Simulation summary

[r²SCAN+D3(BJ)] Po3TeSe8 (space group C2): average bond length from Te to its 2 closest atoms = 2.669 angstrom, average bond length from Po to its 2 closest atoms = 2.788 angstrom